Calculated properties

Within DD-PBE0 on HSE06 geometries, a W–Ca defect pair (WHf–CaHf) in monoclinic hafnium(IV) oxide (space group P21/c, #14) (charge +1, spin 1/2, about C1 symmetry, nucleus: Hf with 7 O at 2.04 to 2.20 Å, 2.09 Å from the atom with the most spin) (remark: this charge is never the stable one) is found to have a Voronoi spin population of the atom of -0.017 electrons.

Al on Si's site next to O on C's site in 4H-SiC (space group P63mc) (4H polytype, charge 0, spin 1/2, on the hexagonal site of C and the quasi-cubic site of Si, about C1 symmetry, nucleus: Si with 3 C at 1.85 to 1.86 Å, with the most spin) was studied in DD-PBE0 on HSE06 geometries, where its Voronoi spin population of the atom equals 0.431 electrons.